PBEsol predicts that AlB2-type YB2 in P6/mmm has a resistivity of a square wire of width 8 nm at 300 K of 23.6 micro-ohm cm.
HSE06 predicts that Ca2 H6 Ir1 in Fm-3m, no. 225 has a magnetization M of 0.04 μ_B/atom.
an independent-particle absorption spectrum (r2SCAN+rVV10, shifted to HSE06's gap) predicts that AgCd2AlSe4 in I-42m has a maximum theoretical power conversion efficiency (PCE) of a solar absorber layer 100 nm thick of 12.9 %, an optical birefringence at 589 nm of 0.070, a n at 589 nm of 2.74 and a theoretical offset of the absorption edge above E_g of 0.13 eV.
r2SCAN gives AcTh2 in P-3m1 a theoretical electronic band gap of 0.00 eV.